Calculated properties

According to DFT (r2SCAN), Ba8Ir2Au [C2/m] has a plasma frequency ω_p of 1.81 eV, an RMS Fermi velocity of 3.00 ×10⁵ m/s, a product of electrical resistivity ρ and carrier mean free path λ of 48.0 ×10⁻¹⁶ Ω m², a lowest plasma frequency ω_p of 1.57 eV, a largest principal value of ω_p of 1.96 eV and a product of resistivity and electron mean free path along the most favourable axis of 42.9 ×10⁻¹⁶ Ω m².
According to r2SCAN+rVV10, tetragonal Ta10SeS3 [P4mm] has an average Bader volume per Ta atom of 16.4 Å3, an average Bader volume per Se atom of 22.1 Å3 and an average Bader volume per S atom of 18.9 Å3.
At the r2SCAN+U level, triclinic Fe9Ti7O24 [P1] shows a magnetization M of 0.1 μ_B/atom.
At the r2SCAN+rVV10 level, monoclinic SbP5O15 [P2_1/m] shows an EFG tensor eigenvalue V_zz for Sb of -17.3 ×10²¹ V/m², a Sb-site field-gradient asymmetry parameter of 0.31, a magnitude of C_Q(Sb) of 227 MHz and a highest NQR transition frequency for Sb of 66.8 MHz.
At the DFT (r2SCAN) level, Ag5Al4 [P-1] shows a ρ × λ (worst axis) of 17.0 ×10⁻¹⁶ Ω m².
According to r2SCAN with spin–orbit coupling, Rb3SrHg2F9 [P-3m1] has a hole-band spin splitting of 0.00 meV, a linear spin-splitting coefficient for holes of 0.00 eV Å, a SOC-induced conduction-band spin splitting of 0.00 meV and a k-linear conduction-band spin-splitting coefficient of 0.00 eV Å.
At the DFT (r2SCAN) level, Ta4Mo3Cr [P4/mmm] shows a 400–700 nm absorption cross section per volume of a sphere in water in the small-particle limit of 12 μm²/μm³ and a 700–1350 nm absorption cross section per volume of a sphere in water in the small-particle limit of 4.9 μm²/μm³.
At the DFT (r2SCAN) level, rhombohedral Eu3GdAl8 [R3m] shows an average Bader volume per Eu atom of 20.4 Å3, an average Bader volume per Gd atom of 20.0 Å3 and an average Bader volume per Al atom of 21.8 Å3.